Computed values

formula, space group, case, method, remark, spin density integrated over the atom's Voronoi cell [electrons], s-orbital spin population in the atom's PAW sphere [electrons], p-projected spin magnetization within the atom's PAW sphere [electrons], atomic d spin population ρd (PAW sphere) [electrons]
monoclinic HfO2, P21/c, "In on Hf's site next to Lu on Hf's site, charge -1, spin 1/2, about C1 symmetry, nucleus: Hf with 7 O at 2.05 to 2.21 Å, 2.1 Å from the atom with the most spin", HSE06, this charge is never the stable one, -0.015, -0.001, -0.001, -0.016